compound	system	method	remark	result
Bi-doped 3C-SiC (F-43m, 4.5×10²⁰ cm⁻³, 0.926% of Si sites substituted)	periodic array of neutral dopants, at the undoped r2SCAN lattice, no spin-orbit coupling	LAK on r²SCAN geometries	not checked against measurements	band velocity relative to the undoped band's (corrected for the array's band folding, at the Fermi surface) 0.99; spectral weight kept by the unfolded band (at the Fermi surface) 99 %; share of the band on Bi (at the Fermi surface) 1.9 %; share of the band on the replaced atom before doping (at the Fermi surface) 0.7 %
SiGe (F-43m) with Pb on 6.25% of the Ge sites (1.5×10²¹ cm⁻³)	ordered alloy, periodic array of neutral dopants, at the undoped r2SCAN lattice, no spin-orbit coupling	HSE06 on r²SCAN geometries	not checked against measurements	band velocity relative to the undoped band's (corrected for the array's band folding, conduction band, at the level that one electron per dopant would reach) 1.01; spectral weight kept by the unfolded band (conduction band, at the level that one electron per dopant would reach) 96 %; share of the band on Pb (conduction band, at the level that one electron per dopant would reach) 4.3 %; share of the band on the replaced atom before doping (conduction band, at the level that one electron per dopant would reach) 3.3 %
tetragonal SnO2 (P42/mnm) doped with 5.7×10²⁰ cm⁻³ W (2.08% of the Sn sites)	periodic array of neutral dopants, at the undoped r2SCAN lattice, no spin-orbit coupling	DFT (r2SCAN)	not checked against measurements	band velocity relative to the undoped band's (corrected for the array's band folding, at the Fermi surface) 0.98; spectral weight kept by the unfolded band (at the Fermi surface) 98 %; share of the band on W (at the Fermi surface) 0.3 %; share of the band on the replaced atom before doping (at the Fermi surface) 1.1 %
3C-SiC (F-43m) with Bi on 0.926% of the C sites (4.5×10²⁰ cm⁻³)	periodic array of neutral dopants, at the undoped r2SCAN lattice, no spin-orbit coupling	TASK on r²SCAN geometries	not checked against measurements; the mass is rough, as the band is strongly mixed	band velocity relative to the undoped band's (corrected for the array's band folding, at the Fermi surface) 1.01